r2SCAN+rVV10 shifted to the HSE06 gap gives CsK2PuCl6 (space group R3) a direct absorption edge (α = 1 μm⁻¹) of 6.23 eV, a calculated onset–gap separation (E<sub>onset</sub> − E<sub>gap</sub>) of 2.46 eV, a direct absorption edge (α = 10 μm⁻¹) of 6.37 eV, a direct contribution to the absorption coefficient at 589 nm of 0.00 per μm and a theoretical maximum power conversion efficiency of a 0.5 μm thick solar cell from direct absorption of 0.0 %.
DFT-r2SCAN predicts that monoclinic Ca<sub>2</sub>Ag<sub>2</sub>Zn<sub>3</sub> (space group C2/m, no. 12) has a plasma energy of 5.20 eV, a r.m.s. Fermi speed of 6.80 ×10⁵ m/s, a ρλ of 13.4 ×10⁻¹⁶ Ω m², a minimum plasma energy ħω_p of 4.15 eV, a maximum plasma frequency of 6.01 eV and a ρ × λ (best axis) of 10.6 ×10⁻¹⁶ Ω m².
DFT-HSE06 predicts that orthorhombic Ca<sub>2</sub>NiIrN<sub>2</sub> (space group Pmmm, no. 47) has a calculated bandgap of 0.00 eV.
DFT-r2SCAN predicts that cubic Y<sub>12</sub>Co<sub>6</sub>Bi (space group Im-3, no. 204) has a DOS(E<sub>F</sub>) (with SOC) of 0.54 per eV per atom.
DFT-r2SCAN gives cubic Ba<sub>4</sub>Bi<sub>3</sub>ScO<sub>12</sub> (space group Im-3m, no. 229) an average atomic basin volume of barium from Bader analysis of 23.6 Å^3, an average atomic basin volume of bismuth from Bader analysis of 13.2 Å^3, an average atomic basin volume of scandium from Bader analysis of 8.5 Å^3 and an average atomic basin volume of oxygen from Bader analysis of 14.4 Å^3.
r2SCAN+rVV10 gives rhombohedral Ba<sub>2</sub>IrGa (space group R3m, no. 160) an occupation n_5p per Ba atom of 6.0, a centroid of the occupied Ba 5p PDOS (E<sub>F</sub> = 0) of -14.09 eV, an occupation n_5d per Ir atom of 8.4, a centroid of the occupied Ir 5d PDOS (E<sub>F</sub> = 0) of -2.32 eV, an occupation n_4s per Ga atom of 1.5 and a centroid of the occupied Ga 4s PDOS (E<sub>F</sub> = 0) of -6.58 eV.
r2SCAN+rVV10 shifted to the HSE06 gap predicts that monoclinic ordered Rb<sub>0.5</sub>Na<sub>1.5</sub>S (space group C2/m, no. 12) has a RI at 589 nm (vibration direction 36° from a) of 1.96, a RI at 589 nm (along b) of 1.97 and a refractive index n for 589 nm light polarised at 25° to the c axis of 1.99.
r2SCAN+rVV10 gives hexagonal Ba<sub>2</sub>RhZn (space group P6<sub>3</sub>/mmc, no. 194) a C<sub>11</sub> of 47.9 GPa, a C<sub>12</sub> of 30.1 GPa, a C<sub>13</sub> of 7.8 GPa, a C<sub>33</sub> of 25.7 GPa and a C<sub>44</sub> of 1.4 GPa.
DFT-r2SCAN gives tetragonal WCr<sub>3</sub> (space group P4/mmm, no. 123) a m(W) of -0.68 μ_B.
DFT-r2SCAN predicts that La8GaSn2 (space group C2/m) has an average atomic basin volume of lanthanum from Bader analysis of 30.3 Å^3, an average atomic basin volume of gallium from Bader analysis of 34.5 Å^3 and an average atomic basin volume of tin from Bader analysis of 41.1 Å^3.
DFT-r2SCAN gives Ba2Cu3As4 (space group Ibam) an occupation n_5p per Ba atom of 6.0, a centroid of the occupied Ba 5p PDOS (E<sub>F</sub> = 0) of -13.52 eV, an occupation n_3d per Cu atom of 9.7, a centroid of the occupied Cu 3d PDOS (E<sub>F</sub> = 0) of -3.04 eV, an occupation n_4s per As atom of 1.7 and a centroid of the occupied As 4s PDOS (E<sub>F</sub> = 0) of -11.05 eV.
DFT-r2SCAN predicts that Ag2Zr(BO3)2 (space group C2/m) has an electron effective mass of 0.45 m_0.